Calculated properties

When monoclinic CsScH2As2O8 [P21/c] is calculated with DFT (r2SCAN), the energy above hull is 0.0 meV/atom, the cohesive energy is 4.62 eV/atom and the density is 3.89 g/cm³.
When SrBiSbO6 [P-31c] is calculated with r2SCAN with spin–orbit coupling, the valence spin splitting is 0.00 meV, the valence spin splitting coefficient α is 0.00 eV Å, the conduction spin splitting is 0.00 meV and the conduction spin splitting coefficient α is 0.00 eV Å.
We ran r2SCAN+rVV10 on 6R-TaS2 [R3m] and found that its shear modulus is 36.3 GPa, its Young's modulus is 88.5 GPa, its Poisson ratio is 0.22, its density is 7.00 g/cm³, its hydrostatic bulk modulus is 38.7 GPa and its universal anisotropy index is 4.5. In experiments on TaS2 (hexagonal, P63/mmc), the density is 6.86 g/cm³.
We ran DFT (r2SCAN) on orthorhombic NbAs [Cmcm] and found that its nearest neighbours (Nb–As) is 2.58 Å.